sublimation 1/2 Ir2(C3H3N2)2(CO)4(s) → IrC5H3N2O2(g) (C3H3N2 has SMILES c1cn[n-]c1), molecular crystal, space group Pnma, 4 formula units per primitive cell, hypothetical packing copied from the Rh analogue | PBE0-D4//rev-vdW-DF2 (remark: the same calculation in rev-vdW-DF2 missed its lab check on differences between like compounds) | static sublimation energy without vibrational contributions: 202.3 kJ/mol | ΔH_sub(298 K) estimated as ΔE_static − 2RT: 197.3 kJ/mol
solid Zn(tmeda)ICl, molecular crystal, sp. gr. C2/c, Z(primitive) = 4 | r²SCAN-D4//rev-vdW-DF2 (remark: the same calculation in rev-vdW-DF2 missed its lab check on differences between like compounds) | static sublimation energy without vibrational contributions: 122.8 kJ/mol | ΔH_sub(298 K) estimated as ΔE_static − 2RT: 117.8 kJ/mol | D4 dispersion contribution to the static sublimation energy: 49.2 kJ/mol
sublimation Al2(OtBu)6(s) → Al2(OtBu)6(g), molecular crystal, space group P-1, 1 formula unit per primitive cell, hypothetical packing copied from the In analogue, an ordered model of a disordered crystal | r²SCAN-D4//rev-vdW-DF2 (remark: the same calculation in rev-vdW-DF2 missed its lab check on differences between like compounds) | static sublimation energy without vibrational contributions: 116.2 kJ/mol | subl. enthalpy (298 K): 113.0 kJ/mol | D4 dispersion contribution to the static sublimation energy: 90.6 kJ/mol
the sublimation 1/2 Hf2(C5H12N3)6Cl2(s) → HfC15ClH36N9(g) (C5H12N3 has SMILES CN(C)C(=[N-])N(C)C), molecular crystal, space group P-1, 1 formula unit per primitive cell | PBE0-D4//rev-vdW-DF2 (remark: the same calculation in rev-vdW-DF2 missed its lab check on differences between like compounds) | static sublimation energy without vibrational contributions: 177.0 kJ/mol | ΔH_sub(298 K) estimated as ΔE_static − 2RT: 172.0 kJ/mol
sublimation 1/2 In2(dmae)2(Me)4(s) → InC6H16NO(g), molecular crystal, space group Pccn, 4 formula units per primitive cell | r²SCAN-D4//rev-vdW-DF2 (remark: the same calculation in rev-vdW-DF2 missed its lab check on differences between like compounds) | static sublimation energy without vibrational contributions: 133.0 kJ/mol | ΔH_sub(298 K) estimated as ΔE_static − 2RT: 128.0 kJ/mol
the sublimation 1/2 Ga2I6(s) → GaI3(g), molecular crystal, space group P21/c, 2 formula units per primitive cell | rev-vdW-DF2 (remark: this method missed its lab check on differences between like compounds; this functional's sublimation energies depend on the pseudopotentials) | static sublimation energy without vibrational contributions: 102.2 kJ/mol | subl. enthalpy (298 K): 97.3 kJ/mol
solid Ga(C3H9OP)Cl3 (C3H9OP has SMILES CP(C)(C)=O), molecular crystal, space group Cc, 2 formula units per primitive cell | PBE0-D4//rev-vdW-DF2 (remark: the same calculation in rev-vdW-DF2 missed its lab check on differences between like compounds) | static sublimation energy without vibrational contributions: 128.8 kJ/mol | subl. enthalpy (298 K): 124.8 kJ/mol | D4 dispersion contribution to the static sublimation energy: 84.2 kJ/mol
solid C20H28N8Si (SMILES Cc1cc(C)n([Si](n2nc(C)cc2C)(n2nc(C)cc2C)n2nc(C)cc2C)n1), molecular crystal, sp. gr. P-1, Z(primitive) = 4 | r²SCAN-D4//rev-vdW-DF2 (remark: the same calculation in rev-vdW-DF2 missed its lab check on differences between like compounds) | static sublimation energy without vibrational contributions: 138.3 kJ/mol | ΔH_sub(298 K) estimated as ΔE_static − 2RT: 133.3 kJ/mol | D4 dispersion contribution to the static sublimation energy: 94.4 kJ/mol
solid C12H27S3Sb (SMILES CC(C)(C)[S][Sb]([S]C(C)(C)C)[S]C(C)(C)C), molecular crystal, space group P63, 2 formula units per primitive cell, an ordered model of a disordered crystal | PBE0-D4//rev-vdW-DF2 (remark: the same calculation in rev-vdW-DF2 missed its lab check on differences between like compounds) | static sublimation energy without vibrational contributions: 114.4 kJ/mol | ΔH_sub(298 K) estimated as ΔE_static − 2RT: 109.5 kJ/mol | D4 dispersion contribution to the static sublimation energy: 121.9 kJ/mol
solid C6H20N4Si (SMILES CN(C)N[Si](C)(C)NN(C)C), molecular crystal, sp. gr. P-1, Z(primitive) = 2 | r²SCAN+rVV10//rev-vdW-DF2 (remark: the same calculation in rev-vdW-DF2 missed its lab check on differences between like compounds) | static sublimation energy without vibrational contributions: 96.9 kJ/mol | subl. enthalpy (298 K): 90.2 kJ/mol
the sublimation 1/2 Al2(C2H7N2)2(Me)4(s) → AlC4H13N2(g) (C2H7N2 has SMILES CN(C)[NH-]), molecular crystal, space group P-1, 1 formula unit per primitive cell, hypothetical packing copied from the Ga analogue | PBE0-D4//rev-vdW-DF2 (remark: the same calculation in rev-vdW-DF2 missed its lab check on differences between like compounds) | static sublimation energy without vibrational contributions: 157.8 kJ/mol | subl. enthalpy (298 K): 150.3 kJ/mol
solid WF6, molecular crystal, space group Pnma, 4 formula units per primitive cell | r²SCAN+rVV10//rev-vdW-DF2 (remark: the same calculation in rev-vdW-DF2 missed its lab check on differences between like compounds; the volume may be wrong, to judge by measurements) | static sublimation energy without vibrational contributions: 54.1 kJ/mol | subl. enthalpy (298 K): 49.0 kJ/mol
sublimation Cu3(C5HF6N2)3(s) → Cu3(C5HF6N2)3(g) (C5HF6N2 has SMILES FC(F)(F)c1cc(C(F)(F)F)[n-]n1), molecular crystal, sp. gr. P-1, Z(primitive) = 2 | r²SCAN+rVV10//rev-vdW-DF2 (remark: the same calculation in rev-vdW-DF2 missed its lab check on differences between like compounds) | static sublimation energy without vibrational contributions: 195.8 kJ/mol | subl. enthalpy (298 K): 191.0 kJ/mol
formation of one gas-phase W2F8S2 molecule from 2 formula units of solid WSF4, chain structure, space group Pca21, 8 formula units per primitive cell | rev-vdW-DF2 (remark: this method missed its lab check on differences between like compounds; this functional's sublimation energies depend on the pseudopotentials) | static sublimation energy without vibrational contributions: 92.2 kJ/mol | subl. enthalpy (298 K): 87.7 kJ/mol
solid C8H18Cl4Si2 (SMILES CC(C)(C)[Si](Cl)(Cl)[Si](Cl)(Cl)C(C)(C)C), molecular crystal, sp. gr. P-1, Z(primitive) = 1 | rev-vdW-DF2 (remark: this method missed its lab check on differences between like compounds; this functional's sublimation energies depend on the pseudopotentials) | static sublimation energy without vibrational contributions: 100.2 kJ/mol | subl. enthalpy (298 K): 96.0 kJ/mol | rigid-molecule static sublimation energy (in-crystal molecular geometry): 101.1 kJ/mol | energy change on relaxing an isolated molecule from its crystal geometry: -0.9 kJ/mol
solid Au(PF3)Cl, molecular crystal, space group Pnma, 4 formula units per primitive cell | r²SCAN+rVV10//rev-vdW-DF2 (remark: the same calculation in rev-vdW-DF2 missed its lab check on differences between like compounds) | static sublimation energy without vibrational contributions: 98.3 kJ/mol | subl. enthalpy (298 K): 93.5 kJ/mol
sublimation Ti2(OiPr)4Cl4(s) → Ti2(OiPr)4Cl4(g), molecular crystal, sp. gr. P21/c, Z(primitive) = 2 | r²SCAN-D4//rev-vdW-DF2 (remark: the same calculation in rev-vdW-DF2 missed its lab check on differences between like compounds) | static sublimation energy without vibrational contributions: 120.9 kJ/mol | subl. enthalpy (298 K): 116.9 kJ/mol | D4 dispersion contribution to the static sublimation energy: 75.5 kJ/mol
sublimation In2(NMe2)4(Me)2(s) → In2(NMe2)4(Me)2(g), hypothetical P21/c molecular crystal with the packing of its Ga counterpart, primitive cell with Z = 4, disorder represented by an ordered model | PBE0-D4//rev-vdW-DF2 (remark: the same calculation in rev-vdW-DF2 missed its lab check on differences between like compounds; the real compound may be bridged, and far less volatile) | static sublimation energy without vibrational contributions: 99.5 kJ/mol | ΔH_sub(298 K) estimated as ΔE_static − 2RT: 94.5 kJ/mol | D4 dispersion contribution to the static sublimation energy: 112.0 kJ/mol
crystalline Hf(BH4)4, molecular crystal, P-43m, Z = 1 per primitive cell, hypothetical packing taken from the Zr analogue | r²SCAN+rVV10//rev-vdW-DF2 (remark: the same calculation in rev-vdW-DF2 missed its lab check on differences between like compounds; the crystal has an imaginary mode) | static sublimation energy without vibrational contributions: 54.3 kJ/mol | subl. enthalpy (298 K): 50.1 kJ/mol
sublimation Cu3(C5H4F3N2)3(s) → Cu3(C5H4F3N2)3(g) (C5H4F3N2 has SMILES Cc1cc(C(F)(F)F)n[n-]1), molecular crystal, space group Cc, 2 formula units per primitive cell | r²SCAN+rVV10//rev-vdW-DF2 (remark: the same calculation in rev-vdW-DF2 missed its lab check on differences between like compounds) | static sublimation energy without vibrational contributions: 205.1 kJ/mol | ΔH_sub(298 K) estimated as ΔE_static − 2RT: 200.2 kJ/mol
solid Ti(C10H21N3)(C5H5)2 (C10H21N3 has SMILES CC(C)N=C([N-]C(C)C)[N-]C(C)C), molecular crystal, space group P21/c, 4 formula units per primitive cell | r²SCAN+rVV10//rev-vdW-DF2 (remark: the same calculation in rev-vdW-DF2 missed its lab check on differences between like compounds; the crystal's bond lengths may be wrong, to judge by measurements) | static sublimation energy without vibrational contributions: 131.3 kJ/mol | ΔH_sub(298 K) estimated as ΔE_static − 2RT: 126.4 kJ/mol
the sublimation 1/2 Mg2(thd)2(dmamp)2(s) → MgC17H33NO3(g), molecular crystal, space group P-1, 1 formula unit per primitive cell | r²SCAN-D4//rev-vdW-DF2 (remark: the same calculation in rev-vdW-DF2 missed its lab check on differences between like compounds) | static sublimation energy without vibrational contributions: 201.6 kJ/mol | ΔH_sub(298 K) estimated as ΔE_static − 2RT: 196.6 kJ/mol
solid Mo(C15H22)(CO)3 (C15H22 has SMILES Cc1ccc2c(c1)C(C)(C)CCCC2C), molecular crystal, space group P212121, 4 formula units per primitive cell, hypothetical packing copied from the Cr analogue | rev-vdW-DF2 (remark: this method missed its lab check on differences between like compounds; this functional's sublimation energies depend on the pseudopotentials) | static sublimation energy without vibrational contributions: 129.0 kJ/mol | ΔH_sub(298 K) estimated as ΔE_static − 2RT: 124.0 kJ/mol | rigid-molecule static sublimation energy (in-crystal molecular geometry): 134.0 kJ/mol | energy change on relaxing an isolated molecule from its crystal geometry: -5.0 kJ/mol
direct conversion of solid Nb4Cl16F4 into Nb4Cl16F4 vapor, molecular crystal, sp. gr. P-1, Z(primitive) = 1 | r²SCAN-D4//rev-vdW-DF2 (remark: the same calculation in rev-vdW-DF2 missed its lab check on differences between like compounds) | static sublimation energy without vibrational contributions: 128.5 kJ/mol | subl. enthalpy (298 K): 123.6 kJ/mol | D4 dispersion contribution to the static sublimation energy: 86.3 kJ/mol
solid Ti(C4H12AsClN2)(NMe2)Cl3 (C4H12AsClN2 has SMILES CN(C)[As](Cl)N(C)C), molecular crystal, sp. gr. P21/c, Z(primitive) = 4 | r²SCAN-D4//rev-vdW-DF2 (remark: the same calculation in rev-vdW-DF2 missed its lab check on differences between like compounds) | static sublimation energy without vibrational contributions: 116.9 kJ/mol | ΔH_sub(298 K) estimated as ΔE_static − 2RT: 111.9 kJ/mol | D4 dispersion contribution to the static sublimation energy: 65.1 kJ/mol
solid Co(C6H10O)(C5H5) (C6H10O has SMILES C=CCOCC=C), molecular crystal, space group P21/c, 4 formula units per primitive cell | r²SCAN+rVV10//rev-vdW-DF2 (remark: the same calculation in rev-vdW-DF2 missed its lab check on differences between like compounds) | static sublimation energy without vibrational contributions: 107.1 kJ/mol | ΔH_sub(298 K) estimated as ΔE_static − 2RT: 102.1 kJ/mol
the sublimation Ga3(CH4N)3H6(s) → Ga3(CH4N)3H6(g) (CH4N has SMILES C[NH-]), molecular crystal, space group Pna21, 4 formula units per primitive cell | r²SCAN+rVV10//rev-vdW-DF2 (remark: the same calculation in rev-vdW-DF2 missed its lab check on differences between like compounds) | static sublimation energy without vibrational contributions: 102.3 kJ/mol | ΔH_sub(298 K) estimated as ΔE_static − 2RT: 97.3 kJ/mol
sublimation 1/2 Cu2(C8H17N2O)2(s) → CuC8H17N2O(g) (C8H17N2O has SMILES COC(=NC(C)C)[N-]C(C)C), molecular crystal, sp. gr. P-1, Z(primitive) = 4 | PBE0-D4//rev-vdW-DF2 (remark: the same calculation in rev-vdW-DF2 missed its lab check on differences between like compounds) | static sublimation energy without vibrational contributions: 287.6 kJ/mol | ΔH_sub(298 K) estimated as ΔE_static − 2RT: 282.6 kJ/mol
sublimation Zr2(C8H14NO2)2(OiPr)6(s) → Zr2(C8H14NO2)2(OiPr)6(g) (C8H14NO2 has SMILES COCCN=C(C)C=C(C)[O-]), molecular crystal, sp. gr. P-1, Z(primitive) = 1 | rev-vdW-DF2 (remark: this method missed its lab check on differences between like compounds; this functional's sublimation energies depend on the pseudopotentials) | static sublimation energy without vibrational contributions: 197.5 kJ/mol | ΔH_sub(298 K) estimated as ΔE_static − 2RT: 192.5 kJ/mol | rigid-molecule static sublimation energy (in-crystal molecular geometry): 221.4 kJ/mol | energy change on relaxing an isolated molecule from its crystal geometry: -23.9 kJ/mol
solid Ta(acac)(OEt)4, molecular crystal, sp. gr. P21/c, Z(primitive) = 4 | r²SCAN+rVV10//rev-vdW-DF2 (remark: the same calculation in rev-vdW-DF2 missed its lab check on differences between like compounds) | static sublimation energy without vibrational contributions: 139.2 kJ/mol | ΔH_sub(298 K) estimated as ΔE_static − 2RT: 134.2 kJ/mol
crystalline Ti(C5H5)Cl3, molecular crystal, sp. gr. P21/m, Z(primitive) = 2 | r²SCAN+rVV10//rev-vdW-DF2 (remark: the same calculation in rev-vdW-DF2 missed its lab check on differences between like compounds) | static sublimation energy without vibrational contributions: 91.1 kJ/mol | subl. enthalpy (298 K): 85.5 kJ/mol
solid In(Me)3, molecular crystal, space group R3 | PBE0-D4//rev-vdW-DF2 (remark: the same calculation in rev-vdW-DF2 missed its lab check on differences between like compounds) | static sublimation energy without vibrational contributions: 68.5 kJ/mol | subl. enthalpy (298 K): 60.6 kJ/mol | D4 dispersion contribution to the static sublimation energy: 46.3 kJ/mol